Within RPBE, isolated Ni(ads) on biaxially strained W(110) (ε = −1.5%, compressive) (remark: not checked against measurements) is found to have a surface migration energy by the hopping mechanism, easiest direction of 0.449 eV.
isolated Rh_ad on pseudomorphic Rh_2ML/Cu(111) was studied in RPBE (remark: not checked against measurements; the adatom is partly embedded, or the surface buckles under it; probably depends on the cell's size; the added element's arrangement is assumed), where its surface migration energy by the hopping mechanism, easiest direction equals 0.117 eV and its Ed (hopping, second easiest direction) equals 0.117 eV.
Within RPBE, a single Ge adatom on Al(110) (remark: the same calculation in r2SCAN+rVV10 missed its lab check on barriers) is found to have a surface migration energy by the hopping mechanism, easiest direction of 0.658 eV, an Ed (hopping, second easiest direction) of 0.720 eV and an adatom–surface atom exchange barrier, Eex of 0.795 eV.